Simulation summary

Q: What does PBE0-D3(BJ)//ωB97X-D3(BJ) give for the gas-phase dissociative ionization e⁻ + LaCl3(PMe3) → LaCl3 + PMe3⁺ + 2 e⁻ (remark: not checked against measurements)?
A: The 0 K thermochemical limit for the reaction is 8.91 eV.

Q: What does r2SCAN-D4//ωB97X-D3(BJ) give for the gas-phase ion-pair formation e⁻ + Ni(dmae)2 → Ni(dmae)⁻ + dmae⁺ (rearranged) + e⁻ (dmae: 2-dimethylaminoethoxo) (remark: not checked against measurements; a ground state's spin is unsure)?
A: The 0 K thermochemical limit for the reaction is 9.04 eV.

Q: What does CCSD(T)//ωB97X-D3(BJ) give for the gas-phase dissociative ionization e⁻ + AlMe2(NEt2) → AlMe(NEt2)⁺ + CH3 + 2 e⁻ (remark: not checked against measurements)?
A: The 0 K thermochemical limit for the reaction is 9.36 eV.

Q: What does r2SCAN-D4//ωB97X-D3(BJ) give for the gas-phase dissociative electron attachment e⁻ + CoCp(C2Me2)(CO) → Co(C2Me2)(CO)⁻ + Cp (C2Me2: 2-butyne) (remark: not checked against measurements; the double hybrid and the other functionals disagree; a ground state's spin is unsure)?
A: The 0 K thermochemical limit for the reaction is 2.21 eV.

Q: What does PBE0-D3(BJ)//ωB97X-D3(BJ) give for the gas-phase dissociative electron attachment e⁻ + La(NMe2)2(OH) → La(NMe2)2⁻ + OH (remark: not checked against measurements)?
A: The 0 K thermochemical limit for the reaction is 4.47 eV.

Q: What does r2SCAN-D4//ωB97X-D3(BJ) give for the gas-phase dissociative electron attachment e⁻ + Zr(SiH3)(NMe2)3 → Zr(SiH3)(NMe2)2 + NMe2⁻ (remark: not checked against measurements)?
A: The 0 K thermochemical limit for the reaction is 3.38 eV.

Task: estimate the ωB97M-V//ωB97X-D3(BJ) result for t-C4H9⁺ formation by electron-impact dissociative ionization of gas-phase Nb(t-C4H9)Cl₄, e⁻ + Nb(t-C4H9)Cl₄ → t-C4H9⁺ + NbCl₄ + 2 e⁻ (remark: not checked against measurements).
Answer: 0 K thermochemical limit for the reaction 7.73 eV

Task: estimate the CCSD(T)//ωB97X-D3(BJ) result for the gas-phase dissociative electron attachment e⁻ + MoCpF2 → MoF2 + Cp⁻ (remark: not checked against measurements; a ground state's spin is unsure).
Answer: 0 K thermochemical limit for the reaction 1.86 eV

Q: What does PBE0-D3(BJ)//ωB97X-D3(BJ) give for the gas-phase dissociative ionization e⁻ + Mo(NtBu)2(NMe2) → Mo(NtBu)2 + NMe2⁺ (rearranged) + 2 e⁻ (remark: not checked against measurements; a ground state's spin is unsure)?
A: The 0 K thermochemical limit for the reaction is 9.43 eV.

Task: estimate the CCSD(T)//ωB97X-D3(BJ) result for the gas-phase dissociative electron attachment e⁻ + LaH(iPr)2 → LaH(iPr)⁻ (rearranged) + iPr (remark: not checked against measurements; spin-contaminated).
Answer: 0 K thermochemical limit for the reaction 1.80 eV

Task: estimate the r2SCAN-D4//ωB97X-D3(BJ) result for the gas-phase dissociative ionization e⁻ + SbH2(NHtBu) → SbH2 + NHtBu⁺ (rearranged) + 2 e⁻ (remark: not checked against measurements).
Answer: 0 K thermochemical limit for the reaction 7.14 eV

Q: What does CCSD(T)//ωB97X-D3(BJ) give for the gas-phase ion-pair formation e⁻ + YH(NMe2)2 → Y(NMe2)2⁺ + H⁻ + e⁻ (remark: not checked against measurements)?
A: The 0 K thermochemical limit for the reaction is 7.55 eV.

Task: estimate the CCSD(T)//ωB97X-D3(BJ) result for the Cl-loss channel forming SnCl₂(NCO)⁻ in DEA to gaseous SnCl₃(NCO) (remark: not checked against measurements).
Answer: 0 K thermochemical limit for the reaction -0.62 eV

Task: estimate the B2GP-PLYP-D3(BJ)//ωB97X-D3(BJ) result for the gas-phase dissociative ionization e⁻ + GeMe3(NiPr2) → GeMe2(NiPr2) + CH3⁺ + 2 e⁻ (remark: not checked against measurements).
Answer: 0 K thermochemical limit for the reaction 12.99 eV

Task: estimate the ωB97M-V//ωB97X-D3(BJ) result for the gas-phase DEA pathway from ZrF₄(PH₃) to F plus a ZrF₃(PH₃)⁻ ion consisting of weakly bound subunits (remark: not checked against measurements).
Answer: 0 K thermochemical limit for the reaction 5.95 eV

Task: estimate the CCSD(T)//ωB97X-D3(BJ) result for the gas-phase dissociative ionization e⁻ + Ni(CO)3(OH2) → Ni(CO)2(OH2)⁺ + CO + 2 e⁻ (remark: not checked against measurements; a large triples correction).
Answer: 0 K thermochemical limit for the reaction 8.30 eV

Task: estimate the PBE0-D3(BJ)//ωB97X-D3(BJ) result for the gas-phase ion-pair formation e⁻ + La(NEtMe)2(OH) → La(NEtMe)(OH)⁺ + NEtMe⁻ + e⁻ (remark: not checked against measurements).
Answer: 0 K thermochemical limit for the reaction 7.39 eV

Task: estimate the CCSD(T)//ωB97X-D3(BJ) result for dissociative electron attachment to gas-phase Rh(SiH₃)(CO)₃ producing Rh(CO)₃⁻ and SiH₃ (remark: not checked against measurements).
Answer: 0 K thermochemical limit for the reaction 0.54 eV

Task: estimate the PBE0-D3(BJ)//ωB97X-D3(BJ) result for the gas-phase dissociative ionization e⁻ + BMe3(PMe3) → BMe3⁺ + PMe3 + 2 e⁻ (remark: not checked against measurements).
Answer: 0 K thermochemical limit for the reaction 10.44 eV

Task: estimate the CCSD(T)//ωB97X-D3(BJ) result for the gas-phase dissociative ionization e⁻ + SeCl(NHtBu) → Se(NHtBu)⁺ + Cl + 2 e⁻ (remark: not checked against measurements).
Answer: 0 K thermochemical limit for the reaction 10.17 eV

Task: estimate the CCSD(T)//ωB97X-D3(BJ) result for the gas-phase dissociative electron attachment e⁻ + BPhCl2 → BCl2 + Ph⁻ (remark: not checked against measurements).
Answer: 0 K thermochemical limit for the reaction 4.01 eV

Task: estimate the CCSD(T)//ωB97X-D3(BJ) result for the gas-phase dissociative ionization e⁻ + InMe2(NMe3) → InMe(NMe3) + CH3⁺ + 2 e⁻ (remark: not checked against measurements).
Answer: 0 K thermochemical limit for the reaction 11.09 eV

Q: What does PBE0-D3(BJ)//ωB97X-D3(BJ) give for the gas-phase dissociative electron attachment e⁻ + AsMe2(OSiMe3) → AsMe(OSiMe3)⁻ + CH3 (remark: not checked against measurements)?
A: The 0 K thermochemical limit for the reaction is 1.86 eV.

Q: What does ωB97M-V//ωB97X-D3(BJ) give for the gas-phase dissociative electron attachment e⁻ + Sc(NMe2)3 → Sc(NMe2)2 + NMe2⁻ (remark: not checked against measurements)?
A: The 0 K thermochemical limit for the reaction is 3.29 eV.